[RPBE on r²SCAN geometries] amorphous Ru70Ta30 with one added Ge atom, largest interstitial voids as initial sites, relaxed, arithmetic mean over sites (remark: not checked against measurements; a learned potential made the glass; other atoms move most in some hops): E_sol at the TS of the minimum-barrier hop (vs. bulk Ge) = 0.80 eV
[r2SCAN] amorphous W2C with one added W atom, largest interstitial voids as initial sites, relaxed, arithmetic mean over sites (remark: this method missed its lab check; a learned potential made the glass; the glass settled further at some sites; an estimate, as the glass settled further at some sites; a lower path may be missing; some hops don't start from their lowest state; single hops understate the barrier to diffusion): E_sol at the TS of the minimum-barrier hop (vs. bulk W) = 3.18 eV
[RPBE on r²SCAN geometries] amorphous Ni60Nb40 with one added Ag atom, largest interstitial voids as initial sites, relaxed, arithmetic mean over sites (remark: not checked against measurements; a learned potential made the glass; other atoms move most in some hops): E_sol at the TS of the minimum-barrier hop (vs. bulk Ag) = 2.99 eV
[PBEsol on r²SCAN geometries] amorphous Ir45Ta55 with one added Li atom, largest interstitial voids as initial sites, relaxed, arithmetic mean over sites (remark: not checked against measurements; a learned potential made the glass; some hops end in hardly any well): E_sol at the TS of the minimum-barrier hop (vs. bulk Li) = 1.68 eV